Calculated properties

Within r2SCAN+rVV10, F2 adsorbed on low-cristobalite SiO2(101) with a surface Si–CH3 density of 4.9 nm⁻² (coverage 0.61 per nm², intact) (remark: at best metastable, as a reacted form is lower in r2SCAN+rVV10) is found to have a d_min(F_ads···O_surf), nonbonded of 2.34 Å and a largest adsorption-induced change in F-F bond length of 0.030 Å.